Calculated properties

Within WC, Ba2Cu6In (space group P-3m1) is found to have an E_f of 0.1 eV per atom.

Within PBEsol, Cs3Rb2AuBiSb (space group R3m) is found to have an average volume per atom of 43 A^3/atom.

Within r2SCAN+D3(BJ), Ti2NbS3Te3 (space group P3m1) is found to have an E_f of -1.1 eV per atom.

Fe5Ni7 (space group Cmmm) was studied in HSE06, where its calculated band gap Eg equals 0.0 eV.